DFT results

crystal & symmetry & method & ΔH_f [eV/atom] \\
\hline
monoclinic PuSrO2Br & P2_1/m & r²SCAN+U & -3.07 \\
NpAu2Si2 & I4/mmm & r2SCAN & -0.52 \\
C40H24N2Ni2O10 & P-1 & r²SCAN+rVV10 & -0.23 \\
rhombohedral rubidium cerium uranium telluride Rb4Ce3UTe8 & R-3m & r²SCAN+rVV10 & -1.56 \\
monoclinic Pb4SBr6 & Cm & r²SCAN+rVV10 & -0.96 \\
tetragonal Nb-Ni-Zn compound NbNi14Zn & P4/mmm & r2SCAN & -0.06 \\
rhombohedral magnesium scandium vanadium sulfide Mg2Sc3VS8 & R-3m & r2SCAN & -1.86 \\
tetragonal Hf-Zr-Ni-Bi compound Hf2ZrNi4Bi4 & I-42m & r2SCAN & -0.39 \\
monoclinic sodium chromium uranium selenide Na2CrU2Se6 & C2/m & r²SCAN+rVV10 & -1.34 \\
rhombohedral thallium thulium indium chloride TlTmIn2Cl6 & R-3 & r²SCAN+rVV10 & -1.71 \\
hexagonal Ba-Ni-Cu compound BaNi3Cu2 & P6/mmm & r2SCAN & 0.08 \\
orthorhombic cesium cadmium gallium fluoride CsCdGaF6 & Imma & r2SCAN & -2.85 \\